Calculated properties

When a Ca0.5Pb0.5Zr0.25Ge0.75O3/AgNbO3 heterostructure, strained to Ca0.5Pb0.5Zr0.25Ge0.75O3 (001) is calculated with a dielectric-dependent hybrid + SOC, the barrier height for holes going from the first layer to the second layer is 0.070 eV, the calculated band gap of the first layer is 3.628 eV and the calculated band gap of the second layer is 2.027 eV.
When cubic Dy2O3 (110) grown on cubic GaSb (110) is calculated with r²SCAN+rVV10, the separation work is 0.58 J/m2, the closest atomic contact across the interface is 1.88 Å and the potential step due to the interface dipole is -1.32 eV.
We ran HSE06 + SOC on a Ge/ZnxMg1−xS (x = 0.125) heterostructure, strained to Ge (110) and found that its barrier height for holes going from the first layer to the second layer is 3.076 eV, its calculated band gap of the first layer is 0.716 eV and its calculated band gap of the second layer is 4.227 eV.
We ran r²SCAN+rVV10 on cubic RuAl (111) grown on trigonal Ge2As2Te5 (0001) and found that its closest atomic contact across the interface is 2.58 Å and its potential step due to the interface dipole is -0.08 eV.
We ran r²SCAN+rVV10 on tetragonal CoGa3 (111) grown on hexagonal ZrB2 (10-11) and found that its separation work is 2.83 J/m2, its closest atomic contact across the interface is 2.03 Å and its Φ(film) − Φ(substrate) is 0.52 eV.
When 1L-HfS2/1L-MoxW1−xSe2 (x = 0.75) is calculated with r²SCAN+rVV10, the interlayer binding energy per unit area is 15.59 meV Å⁻², the van der Waals gap is 3.442 Å and the interface dipole barrier is 0.06 eV.
We ran r²SCAN+rVV10 with HSE06 band edges on Pm-3m NiAl(110) on Pnma GeS(100) (remark: this method failed a lab check: a barrier's change between two metals on one substrate) and found that its φ_Bn is 1.00 eV and its φ_Bp is 0.69 eV.
When cubic Sc3InN (100) grown on β-SiB3 (100) is calculated with r²SCAN+rVV10, the closest atomic contact across the interface is 1.53 Å and the potential step due to the interface dipole is -1.24 eV.